At the GLLB-SC level, Pb₂ClF₅ in I4mm shows a calculated Eg of 3.5 eV.
According to r²SCAN, the (110) surface of Ta4Rh5In in P4/mmm (6.1 Å film) has a calculated Eg of 0.0 eV.